{"formula": "PdTa6V2", "sg": "No. 71", "xc": "vdW-DF2", "remark": "doubtful: it includes the strain energy of another functional's geometry", "energy of mixing from Ta8Pd and V8Pd in the I4/mmm structure [meV/atom]": 16.81}